Relaxed structures from a DFT study of Cd on Al's site at the Sb core of the 30° Shockley partial in AlSb (F-43m)

They can include metastable forms and reference structures, such as a clean host or a free molecule. Learned potentials proposed many of the starting structures, and made any amorphous part.

The defect in the dipole's cell (Al287CdSb288, charge -1), relaxed in r2SCAN:
576
Lattice="23.3494 -21.4254 1.0394 22.1577 21.4254 -0.9375 0 0 17.4789" pbc="T T T"
Sb 13.61 10.253 -0.4
Al 16.153 11.133 -0.262
Al 31.257 11.144 -0.325
Sb 18.731 6.69 -0.211
Sb 26.297 6.656 -0.177
Al 28.811 7.538 -0.236
Al 21.26 7.566 -0.175
Sb 21.228 10.239 -0.189
Sb 28.767 10.198 -0.238
Al 23.754 11.124 -0.184
Sb 16.181 13.814 -0.233
Al 18.72 14.698 -0.155
Al 26.269 14.685 -0.177
Al 18.803 4.018 -0.14
Al 26.378 3.988 -0.117
Sb 23.748 13.799 -0.145
Sb 18.792 17.374 -0.063
Sb 26.304 17.363 -0.095
Al 23.995 0.429 0.04
Al 16.578 0.47 0.046
Al 21.332 18.281 -0.036
Sb 14.128 -0.465 0.131
Al 14.121 -3.148 0.3
Al 29.269 -3.114 0.253
Sb 31.912 -7.557 0.422
Sb 34.464 -3.906 0.416
Cd 11.688 -6.97 0.475
Al 34.443 -6.61 0.524
Sb 11.73 -4.21 0.51
Sb 9.024 -7.662 0.659
Al 6.655 -3.155 0.772
Al 37.026 -3.063 0.911
Sb 6.698 -0.456 0.931
Al 4.252 0.484 1.044
Sb 44.902 -0.463 1.166
Al 42.403 0.447 1.232
Sb 4.608 3.143 1.321
Sb 37.194 -0.404 1.367
Al 7.174 4.021 1.396
Sb 7.236 6.7 1.496
Al 37.58 4.081 1.615
Sb 37.619 6.74 1.652
Al 9.789 7.553 1.701
Sb 12.439 3.081 1.825
Sb 35.072 3.26 1.809
Al 32.588 7.636 1.806
Sb 32.572 10.293 1.825
Al 12.343 11.175 1.761
Sb 14.91 6.687 1.868
Sb 30.096 6.681 1.939
Sb 17.428 10.248 1.937
Sb 10.425 -0.647 1.994
Al 14.967 4.009 1.951
Al 30.16 4.007 2.006
Sb 22.523 6.67 2.019
Al 17.447 7.571 1.96
Al 25.044 7.555 2.009
Sb 25.006 10.227 1.999
Al 19.962 11.13 1.994
Al 27.525 11.113 1.953
Sb 19.974 13.806 2.033
Sb 27.487 13.785 2.007
Sb 32.741 -0.45 2.12
Sb 20.074 3.113 2.068
Sb 27.653 3.108 2.071
Al 22.596 3.997 2.082
Al 22.502 14.697 2.052
Sb 22.562 17.373 2.143
Al 25.089 18.278 2.116
Sb 25.301 -0.458 2.22
Al 20.234 0.444 2.244
Al 27.812 0.437 2.182
Al 12.816 0.451 2.248
Sb 17.73 -0.452 2.29
Sb 20.402 -18.298 2.394
Al 22.921 -17.39 2.358
Sb 22.992 -14.715 2.44
Al 22.99 -6.689 2.447
Sb 22.928 -4.015 2.375
Al 17.867 -3.13 2.404
Al 25.448 -3.128 2.381
Al 17.97 -13.802 2.505
Al 25.519 -13.823 2.452
Sb 17.974 -11.133 2.53
Sb 25.547 -11.145 2.482
Al 28.078 -10.257 2.53
Al 20.489 -10.247 2.483
Sb 20.473 -7.575 2.463
Sb 28.074 -7.579 2.5
Sb 15.373 -4.037 2.49
Sb 30.565 -4.007 2.48
Al 33.091 -3.072 2.532
Al 15.42 -6.718 2.572
Al 30.605 -6.684 2.581
Al 10.417 -3.271 2.593
Al 35.056 0.722 2.619
Sb 33.165 -11.175 2.69
Al 12.951 -10.279 2.703
Sb 35.715 -7.553 2.741
Sb 12.969 -7.653 2.801
Al 7.838 -6.768 2.842
Sb 7.899 -4.096 2.903
Al 38.264 -6.699 2.981
Al 8.161 0.471 2.999
Sb 38.326 -4.021 3.07
Al 40.889 -3.144 3.17
Sb 3.083 -0.463 3.238
Al 0.592 0.456 3.301
Sb 41.153 -0.475 3.397
Al 38.656 0.399 3.502
Sb 8.496 3.096 3.566
Sb 38.804 3.099 3.748
Al 11.076 3.915 3.942
Sb 11.073 6.62 3.917
Al 36.375 7.592 3.871
Al 33.869 4.182 4.006
Sb 33.829 6.819 3.995
Al 13.608 7.556 4.029
Sb 13.61 10.251 3.972
Al 31.314 11.147 4.031
Al 28.834 7.573 4.128
Sb 28.799 10.243 4.126
Al 16.15 11.138 4.11
Sb 16.17 13.821 4.141
Sb 16.253 3.111 4.176
Sb 31.426 3.108 4.177
Al 18.788 3.999 4.234
Al 26.387 4 4.249
Sb 18.721 6.675 4.16
Sb 26.32 6.674 4.19
Al 21.252 7.559 4.196
Sb 21.226 10.235 4.181
Al 23.752 11.124 4.188
Sb 23.749 13.801 4.231
Al 18.711 14.699 4.221
Al 26.268 14.695 4.201
Al 31.52 0.414 4.33
Sb 23.875 3.109 4.275
Sb 18.773 17.375 4.319
Sb 26.345 17.376 4.272
Al 21.311 18.279 4.34
Sb 21.536 -0.454 4.416
Sb 29.02 -0.459 4.412
Al 16.402 0.445 4.441
Al 24.039 0.439 4.396
Sb 24.166 -18.291 4.537
Al 19.146 -17.4 4.596
Al 26.702 -17.385 4.553
Sb 26.781 -14.708 4.64
Al 21.731 -13.822 4.633
Sb 24.262 -7.579 4.641
Sb 19.153 -4.021 4.584
Sb 26.73 -4.021 4.589
Al 21.659 -3.125 4.552
Al 29.255 -3.12 4.631
Sb 13.875 -0.474 4.556
Sb 19.215 -14.721 4.671
Al 29.319 -13.819 4.711
Sb 21.751 -11.145 4.664
Sb 29.359 -11.137 4.729
Al 16.72 -10.255 4.732
Al 24.274 -10.255 4.663
Sb 16.727 -7.586 4.727
Al 19.227 -6.694 4.662
Al 26.788 -6.695 4.67
Al 14.094 -3.15 4.664
Sb 14.226 -11.189 4.839
Al 31.899 -10.248 4.849
Sb 31.917 -7.554 4.79
Sb 34.483 -3.904 4.781
Al 11.642 -6.707 4.887
Al 34.451 -6.609 4.89
Sb 11.585 -4.002 4.882
Sb 9.13 -7.612 5.006
Al 6.719 -3.16 5.127
Sb 6.978 -0.472 5.239
Al 35.117 0.719 5.234
Al 37.067 -3.098 5.259
Al 4.451 0.453 5.376
Sb 44.823 -0.463 5.561
Al 42.326 0.448 5.638
Sb 37.432 -0.474 5.714
Sb 4.639 3.128 5.68
Al 7.194 4.008 5.747
Sb 7.247 6.691 5.855
Al 37.611 4.07 5.959
Sb 37.638 6.726 6.031
Sb 35.117 3.234 6.134
Al 9.794 7.552 6.065
Al 12.342 11.177 6.13
Sb 12.396 3.046 6.217
Sb 14.896 6.663 6.242
Al 32.583 7.635 6.208
Sb 32.567 10.291 6.213
Al 14.942 3.977 6.329
Al 30.149 4.013 6.342
Sb 30.09 6.687 6.308
Al 17.436 7.557 6.33
Sb 17.423 10.237 6.303
Al 27.533 11.111 6.323
Sb 20.081 3.114 6.435
Sb 27.645 3.111 6.44
Al 22.602 3.999 6.45
Sb 22.528 6.672 6.386
Al 25.05 7.557 6.374
Sb 25.012 10.229 6.367
Al 19.958 11.122 6.363
Sb 19.973 13.8 6.4
Sb 27.514 13.782 6.365
Al 22.5 14.696 6.421
Sb 32.961 -0.39 6.473
Sb 22.569 17.373 6.502
Al 25.095 18.285 6.471
Sb 17.758 -0.459 6.591
Sb 25.271 -0.46 6.611
Al 20.256 0.444 6.575
Al 27.77 0.438 6.583
Al 22.909 -17.391 6.732
Sb 20.386 -18.299 6.768
Sb 22.988 -14.714 6.811
Al 25.514 -13.815 6.823
Sb 20.486 -7.577 6.848
Al 22.999 -6.689 6.826
Sb 15.377 -4.043 6.835
Sb 22.927 -4.016 6.752
Sb 30.59 -3.985 6.845
Al 17.876 -3.133 6.756
Al 25.445 -3.129 6.755
Al 12.664 0.422 6.8
Al 17.982 -13.805 6.874
Sb 17.985 -11.136 6.907
Sb 25.55 -11.138 6.851
Al 20.499 -10.25 6.858
Al 28.082 -10.249 6.903
Sb 28.086 -7.569 6.869
Al 15.429 -6.719 6.9
Al 30.619 -6.668 6.949
Al 33.122 -3.039 6.889
Al 12.942 -10.295 7.008
Sb 12.926 -7.634 7.017
Sb 33.166 -11.177 7.058
Sb 35.709 -7.551 7.114
Al 7.873 -6.771 7.216
Al 10.38 -3.286 7.186
Sb 7.865 -4.108 7.31
Al 38.256 -6.695 7.362
Sb 38.306 -4.014 7.469
Sb 3.127 -0.454 7.53
Al 40.868 -3.136 7.553
Al 0.63 0.458 7.616
Al 8.005 0.482 7.556
Sb 10.37 -0.668 7.81
Sb 41.062 -0.461 7.82
Al 38.556 0.465 7.964
Sb 8.462 3.113 7.954
Sb 38.792 3.134 8.136
Al 36.368 7.612 8.226
Al 11.055 3.925 8.325
Al 33.87 4.06 8.349
Sb 11.063 6.626 8.289
Sb 13.608 10.25 8.34
Sb 33.855 6.73 8.355
Al 13.602 7.555 8.399
Al 31.3 11.143 8.412
Sb 16.274 3.11 8.543
Sb 31.392 3.138 8.535
Sb 18.729 6.683 8.528
Al 28.828 7.559 8.503
Sb 28.792 10.23 8.5
Al 16.151 11.131 8.477
Sb 16.176 13.812 8.506
Al 31.608 0.476 8.616
Sb 23.871 3.107 8.648
Al 18.798 4.01 8.6
Al 26.385 3.999 8.622
Sb 26.311 6.671 8.562
Al 21.259 7.563 8.564
Sb 21.228 10.237 8.55
Al 23.755 11.123 8.556
Sb 23.753 13.799 8.595
Al 18.714 14.698 8.585
Al 26.275 14.686 8.563
Sb 26.301 17.363 8.644
Sb 29.099 -0.447 8.746
Sb 18.791 17.373 8.677
Al 21.33 18.282 8.704
Sb 21.488 -0.453 8.797
Al 23.998 0.435 8.779
Al 16.569 0.451 8.785
Sb 24.176 -18.291 8.898
Al 26.712 -17.388 8.909
Al 21.645 -3.125 8.922
Sb 14.115 -0.494 8.874
Al 19.149 -17.398 8.975
Sb 19.219 -14.72 9.045
Sb 26.785 -14.711 9.001
Al 21.735 -13.823 9.006
Sb 21.762 -11.147 9.035
Al 24.282 -10.253 9.035
Sb 24.28 -7.577 9.012
Al 19.2 -6.692 9.022
Al 26.802 -6.687 9.039
Sb 19.133 -4.016 8.956
Sb 26.744 -4.012 8.956
Al 14.141 -3.179 9.037
Al 29.271 -3.113 8.993
Al 29.325 -13.831 9.074
Sb 29.36 -11.146 9.097
Al 16.711 -10.257 9.098
Sb 16.687 -7.584 9.088
Sb 14.196 -11.145 9.195
Al 31.898 -10.252 9.218
Sb 31.911 -7.557 9.162
Al 11.689 -6.876 9.235
Sb 11.709 -4.243 9.247
Sb 34.464 -3.907 9.156
Al 34.443 -6.61 9.264
Sb 9.134 -7.628 9.386
Al 6.65 -3.156 9.512
Al 37.026 -3.065 9.651
Sb 6.7 -0.46 9.672
Al 4.253 0.484 9.784
Sb 44.901 -0.462 9.906
Al 42.402 0.446 9.972
Sb 37.194 -0.407 10.107
Sb 4.61 3.142 10.06
Al 7.179 4.011 10.135
Sb 7.237 6.692 10.235
Al 37.584 4.068 10.352
Sb 37.629 6.724 10.386
Al 9.788 7.551 10.44
Sb 35.073 3.258 10.55
Al 32.591 7.625 10.547
Al 12.342 11.174 10.5
Sb 12.438 3.071 10.564
Sb 14.908 6.681 10.606
Sb 32.571 10.284 10.575
Sb 10.436 -0.676 10.736
Al 14.965 4.002 10.691
Al 30.16 4.008 10.745
Sb 30.096 6.683 10.68
Al 17.445 7.567 10.699
Al 25.048 7.558 10.748
Sb 17.426 10.245 10.675
Sb 25.013 10.231 10.737
Al 19.96 11.128 10.732
Al 27.534 11.116 10.696
Sb 27.52 13.787 10.73
Sb 20.075 3.114 10.807
Sb 27.654 3.11 10.81
Al 22.597 3.999 10.821
Sb 22.526 6.672 10.757
Sb 19.969 13.805 10.77
Al 22.496 14.697 10.786
Sb 32.741 -0.45 10.86
Al 27.813 0.439 10.921
Sb 22.56 17.374 10.881
Al 25.087 18.28 10.858
Sb 17.728 -0.453 11.031
Sb 25.303 -0.456 10.959
Al 12.82 0.441 10.994
Al 20.234 0.444 10.983
Sb 20.403 -18.3 11.136
Al 22.922 -17.391 11.099
Sb 22.931 -4.014 11.114
Al 17.874 -3.128 11.143
Al 25.45 -3.126 11.12
Sb 22.993 -14.716 11.182
Al 17.977 -13.809 11.242
Al 25.52 -13.823 11.192
Sb 25.548 -11.146 11.223
Al 20.498 -10.251 11.22
Sb 20.489 -7.577 11.196
Sb 28.075 -7.579 11.242
Al 23.002 -6.687 11.184
Sb 15.375 -4.035 11.239
Sb 30.565 -4.008 11.22
Sb 17.984 -11.139 11.268
Al 28.079 -10.257 11.271
Al 15.425 -6.713 11.285
Al 30.606 -6.684 11.322
Al 33.091 -3.073 11.272
Sb 33.164 -11.177 11.429
Al 12.944 -10.292 11.413
Sb 12.925 -7.63 11.429
Al 10.407 -3.292 11.367
Al 35.056 0.72 11.36
Sb 35.713 -7.554 11.481
Al 7.88 -6.762 11.595
Sb 7.888 -4.094 11.649
Al 38.262 -6.7 11.721
Al 8.165 0.453 11.743
Sb 38.324 -4.021 11.81
Al 40.888 -3.143 11.91
Sb 3.082 -0.462 11.977
Al 0.59 0.457 12.04
Sb 41.152 -0.475 12.138
Al 38.655 0.399 12.243
Sb 8.502 3.083 12.304
Sb 38.803 3.099 12.493
Al 36.376 7.59 12.588
Al 11.079 3.913 12.682
Al 33.869 4.183 12.746
Sb 11.073 6.619 12.654
Sb 33.83 6.82 12.739
Sb 13.61 10.251 12.71
Al 13.608 7.555 12.767
Al 16.15 11.138 12.849
Al 31.316 11.147 12.786
Sb 16.253 3.111 12.916
Sb 31.426 3.108 12.916
Sb 18.721 6.675 12.899
Sb 26.32 6.674 12.93
Al 21.252 7.559 12.934
Al 28.835 7.573 12.871
Sb 21.226 10.235 12.918
Sb 28.8 10.244 12.871
Al 23.752 11.124 12.925
Sb 16.17 13.821 12.88
Al 26.268 14.694 12.922
Sb 23.875 3.11 13.014
Al 18.788 3.999 12.973
Al 26.387 4.001 12.989
Sb 23.749 13.801 12.956
Al 18.711 14.699 12.959
Sb 26.344 17.375 13.01
Al 24.039 0.44 13.135
Al 31.52 0.414 13.069
Sb 18.772 17.376 13.059
Al 21.31 18.28 13.079
Sb 21.536 -0.453 13.155
Sb 29.02 -0.459 13.151
Al 16.402 0.445 13.185
Sb 24.166 -18.29 13.278
Al 19.146 -17.399 13.337
Al 26.703 -17.386 13.293
Sb 19.151 -4.019 13.324
Sb 26.73 -4.021 13.328
Al 21.658 -3.125 13.29
Sb 13.875 -0.473 13.304
Sb 19.214 -14.72 13.413
Sb 26.781 -14.709 13.381
Al 21.731 -13.822 13.374
Al 29.32 -13.821 13.448
Sb 21.751 -11.145 13.406
Al 24.274 -10.255 13.403
Sb 16.731 -7.587 13.438
Sb 24.261 -7.579 13.383
Al 19.229 -6.693 13.379
Al 26.788 -6.695 13.411
Al 14.095 -3.148 13.419
Al 29.255 -3.12 13.37
Sb 14.228 -11.192 13.549
Sb 29.359 -11.138 13.468
Al 16.723 -10.257 13.462
Sb 31.917 -7.554 13.531
Sb 34.483 -3.904 13.521
Al 31.899 -10.249 13.589
Al 11.645 -6.709 13.598
Al 34.45 -6.609 13.63
Sb 11.589 -4.004 13.641
Sb 9.135 -7.612 13.768
Al 6.719 -3.162 13.887
Al 37.067 -3.097 13.999
Sb 6.976 -0.474 13.984
Al 35.116 0.721 13.974
Al 4.449 0.453 14.115
Sb 44.821 -0.463 14.301
Al 42.324 0.45 14.378
Sb 4.64 3.127 14.419
Sb 37.43 -0.472 14.456
Al 7.195 4.008 14.484
Sb 7.247 6.691 14.591
Al 37.606 4.084 14.697
Sb 37.628 6.743 14.767
Al 9.795 7.552 14.803
Sb 35.116 3.237 14.875
Al 32.582 7.648 14.95
Al 12.343 11.178 14.869
Sb 12.399 3.055 14.955
Sb 14.898 6.668 14.981
Sb 30.091 6.686 15.049
Sb 17.425 10.239 15.042
Sb 32.57 10.303 14.966
Al 14.945 3.984 15.069
Al 30.149 4.013 15.081
Sb 22.526 6.67 15.124
Al 17.438 7.56 15.068
Al 25.047 7.554 15.113
Sb 25.006 10.226 15.104
Al 19.96 11.124 15.101
Al 27.526 11.11 15.067
Sb 19.977 13.801 15.136
Sb 27.485 13.78 15.089
Sb 32.96 -0.389 15.212
Sb 20.081 3.115 15.174
Sb 27.645 3.109 15.18
Al 22.601 3.998 15.189
Al 22.505 14.696 15.154
Sb 22.57 17.373 15.24
Al 25.096 18.282 15.212
Sb 17.76 -0.456 15.332
Al 20.257 0.445 15.314
Al 27.769 0.437 15.322
Sb 25.27 -0.462 15.35
Sb 20.385 -18.297 15.51
Al 22.908 -17.389 15.472
Sb 22.924 -4.017 15.491
Al 17.869 -3.132 15.497
Al 25.442 -3.131 15.494
Al 12.662 0.436 15.547
Sb 22.986 -14.713 15.552
Al 17.976 -13.799 15.612
Al 25.513 -13.814 15.563
Sb 17.976 -11.13 15.647
Sb 25.547 -11.137 15.592
Al 20.491 -10.246 15.595
Al 28.08 -10.249 15.642
Sb 12.99 -7.665 15.638
Sb 20.469 -7.573 15.583
Sb 28.083 -7.569 15.609
Al 15.442 -6.722 15.611
Al 22.987 -6.69 15.563
Sb 15.375 -4.041 15.587
Sb 30.59 -3.985 15.584
Al 33.122 -3.038 15.629
Al 12.953 -10.291 15.718
Al 30.617 -6.668 15.689
Sb 33.167 -11.177 15.797
Sb 35.71 -7.551 15.853
Al 7.841 -6.78 15.977
Al 10.394 -3.267 15.961
Al 38.258 -6.694 16.102
Sb 7.879 -4.111 16.056
Sb 38.306 -4.013 16.208
Al 40.868 -3.133 16.293
Sb 3.126 -0.455 16.269
Al 7.998 0.499 16.298
Al 0.629 0.457 16.355
Sb 10.362 -0.64 16.546
Sb 41.059 -0.457 16.56
Al 38.554 0.474 16.703
Sb 8.458 3.127 16.696
Sb 38.787 3.147 16.875
Sb 11.064 6.63 17.028
Al 36.361 7.635 16.968
Al 11.055 3.93 17.064
Al 33.868 4.067 17.088
Sb 33.853 6.737 17.095
Al 13.604 7.559 17.138
Sb 16.281 3.126 17.282
Sb 31.392 3.138 17.275
Al 31.606 0.477 17.355
Sb 23.865 3.099 17.388
Sb 21.485 -0.456 17.537
Sb 29.098 -0.448 17.485
Sb 24.176 -18.29 17.637
Al 26.712 -17.388 17.648
Al 19.145 -17.392 17.715
Sb 26.785 -14.711 17.74
Al 21.729 -13.819 17.746
Sb 19.128 -4.017 17.696
Sb 26.741 -4.013 17.695
Al 21.639 -3.128 17.662
Sb 19.212 -14.714 17.785
Al 29.326 -13.831 17.811
Sb 21.753 -11.142 17.775
Sb 29.359 -11.145 17.835
Al 24.276 -10.252 17.774
Al 16.697 -10.247 17.838
Sb 16.668 -7.577 17.831
Sb 24.268 -7.576 17.751
Al 19.181 -6.693 17.764
Al 26.794 -6.688 17.778
Sb 14.181 -11.124 17.936
Al 31.898 -10.252 17.956
